According to r2SCAN, a Zn atom (bonded to 5 O; 3.77 Å from the defect) at an O vacancy holding one H (charge -1; as H on metal; the missing O was bonded to 3 In; nearest metals In at 1.6 Å, In at 2.1 Å, In at 2.2 Å, Ga at 2.9 Å and Ga at 3.5 Å) in amorphous InGaZnO4 (cooled at 3 K/ps) (remark: not checked against measurements; a learned potential made the glass; metals trap two of the electrons, and in HSE06 such forms are almost never as stable as charge +1; without the cell's charged background, about 0.2 eV higher per unit of positive charge; with the core hole its sign may differ) has an initial-state chemical shift of the Zn 1s binding energy from its mean in the defect-free film of -0.16 eV and an initial-state Zn 1s core-level binding energy shift relative to the same atom in the defect-free structure of 0.11 eV.